First-principles data

According to PBEsol, ZnSiN2 in I-42d (at 2.5 GPa) has a V/N of 10 Å³/atom. According to PET-OMAD-S (machine-learned potential), BaSr3Mg2As2P2 in Cm has a V/N of 28 Å³/atom.